{"formula": "SnSiO4", "sg": "Pmn2_1", "case": "-0.5% (001) biaxial strain", "xc": "r²SCAN", "calculated E_gap [eV]": 2.5}
{"formula": "Ga2AlBN4", "sg": "P3m1", "case": "under 2 GPa", "xc": "PBEsol", "lattice constant a [Å]": 3.010, "length of lattice vector c [Å]": 9.885, "density [g/cc]": 4.994, "average distance from each atom to its closest neighbor [Å]": 1.774, "shortest Al–neighbor distance in the first coordination shell [Å]": 1.860, "distance from aluminum to the furthest atom in its first coordination sphere [Å]": 1.861}